1. monoclinic ReCoSi2 (P21): TPSS (remark: doubtful: it includes the strain energy of another functional's geometry) ΔHf -0.4 eV atom⁻¹